Computed values

Task: estimate the harmonic transition-state theory on RPBE//rev-vdW-DF2 result for the reaction Ru(tmm)(CO)3* → Ru(CO)3* + tmm* on Ru(0001) precovered with 7.5 NH per nm² (1.59 nm² cell, tmm: trimethylenemethane) (remark: the barrier may be too high, as the path starts above the reactants' lowest state; DFT didn't follow the whole path; may be too fast, as any rise to the separated fragments isn't counted).
Answer: log10 γ (reaction probability per gas-phase collision with the surface, no blocking by the layer, 300 °C) -22.2

Task: estimate the harmonic transition-state theory on rev-vdW-DF2 result for the reaction chd* → cyclo[CH2CHCHCHCHCH]* + H* on Ir(111) precovered with 11.6 F per nm² (1.03 nm² cell, chd: 1,3-cyclohexadiene) (remark: this method missed its lab check on clean surfaces' barriers; any barrier to entering the layer is left out; may be too fast, as any rise to the separated fragments isn't counted).
Answer: log10 γ (reaction probability per gas-phase collision with the surface, no blocking by the layer, 300 °C) 0.0

Task: estimate the harmonic transition-state theory on optB88-vdW//rev-vdW-DF2 result for the reaction (CH3)2NNH2* → CH3N(CH2)NH2* + H* on Mo(110) precovered with 1.8 CH2CHCHCH2 per nm² (1.12 nm² cell) (remark: the same calculation in rev-vdW-DF2 missed its lab check on clean surfaces' barriers; any barrier to entering the layer is left out; may be too fast, as any rise to the separated fragments isn't counted).
Answer: log10 γ (reaction probability per gas-phase collision with the surface, no blocking by the layer, 300 °C) 0.0

Q: What does harmonic transition-state theory on r²SCAN+rVV10//rev-vdW-DF2 give for the decomposition of H2O* to OH* + H* over silicon-terminated tetragonal MoSi2(112) with preadsorbed oxygen (14.5 atoms/nm²) (1.24 nm² cell) (remark: the same calculation in rev-vdW-DF2 missed its lab check on clean surfaces' barriers; the layer has a lower arrangement that the search missed; the barrier may be too high, as the path starts above the reactants' lowest state; the surface itself rearranges; the layer rearranges into a higher form than its reference, and a lower one may exist; may include a further rebuilding of the surface; any barrier to entering the layer is left out)?
A: The log10 γ (reaction probability per gas-phase collision with the surface, no blocking by the layer, 300 °C) is -2.7.